DFT results

hcp Ni (P63/mmc)
functional: BEEF-vdW
remark: doubtful
Fermi-surface average of vF: 1.877 10⁵ m/s

SrCaZnGa (F-43m)
functional: PBEsol
remark: doubtful
Fermi-surface average of vF: 5.679 10⁵ m/s

BaNa2La (P4/mmm)
functional: PBEsol
remark: doubtful
Fermi-surface average of vF: 2.535 10⁵ m/s

Hf2PdIr (Fm-3m), in the Hf2MnIr lattice
functional: PBEsol
remark: doubtful
Fermi-surface average of vF: 5.569 10⁵ m/s

BaRuAs2 (R-3m)
functional: N12
remark: doubtful
Fermi-surface average of vF: 3.003 10⁵ m/s

MoNi2Ga (P4/mmm)
functional: HSE06
remark: doubtful
Fermi-surface average of vF: 5.306 10⁵ m/s

CsCl-type CaPd (Pm-3m)
functional: BLYP
remark: doubtful
Fermi-surface average of vF: 4.977 10⁵ m/s

AuZn (P-6m2)
functional: HSE12s
remark: doubtful
Fermi-surface average of vF: 11.52 10⁵ m/s